Computed values

PBEsol predicts that the (110) Zr₂Pt₃Si₄ surface in Cmce (10.1 Å thick) has a calculated band gap of 0.00 eV.

r²SCAN predicts that the (100) CsRbPdSe₂ surface in Imm2 (11.5 Å thick) has an E_vac − E_VBM of 2.56 eV.

HSE06 predicts that D019 Ni₃Sn has a mean density of states in a window of roughly ±0.4 eV centred on EF of 0.399 states/eV per atom.

HISS gives the (100) BaLaNO surface in Pca2₁ (11.1 Å thick) an EA of 0.97 eV.

HSE06 gives CsSrSbBr6 in P312 a calculated largest energy gap near the Fermi level of 3.908 eV and a calculated highest occupied to lowest unoccupied eigenvalue gap of 3.908 eV.

r2SCAN+D3(BJ)-ATM predicts that NbWMoS₆ in P3m1 has a mean density of states in a window of roughly ±0.4 eV centred on EF of 0.250 states/eV per atom.

PET-OMat-S (machine-learned potential) predicts that Mn2Fe2Pt4Ni5 in Cm has a Hill-averaged shear modulus GH of 75.09 GPa, an isotropic Young's modulus in the Voigt–Reuss–Hill (VRH) scheme of 196.7 GPa, a highest Γ-point phonon frequency of the simulation cell of 261.9 1/cm, an excess enthalpy over a mechanical mixture of I4/m Fe₄Pt₄Ni₅ and I4/m Mn₄Pt₄Ni₅ of -2.801 meV per atom, a νH of 0.310 and an aggregate compressional wave velocity VP of 4.631 km/s.

vdW-DF-cx predicts that the (100) MgHf₂Ni₂ surface in P4/mbm (10.8 Å thick) has a mean density of states in a window of roughly ±0.2 eV centred on EF of 0.832 states/eV per atom.